Calculated properties

DFT-r2SCAN predicts that the Al-decorated Σ9 (114)[11̄0] symmetric tilt grain boundary in bcc Mo (occupying Mo lattice sites, 2.37 solutes per nm²) has a smallest distance between an aluminum atom and any molybdenum atom of 2.58 Å, a Bader charge of the Al solute of 1.12 e and a GB expansion along the plane normal, referenced to the clean GB of -0.08 Å.